Simulation summary

crystal  symmetry  theory  V/N [Å³ per atom]
Bi₂Br₄ICl  #8  HSE06+D3  38.1